Simulation summary

With SCAN+rVV10, we obtain for Sn₄Se₇S (R3m) an enthalpy of formation of -0.36 eV per atom.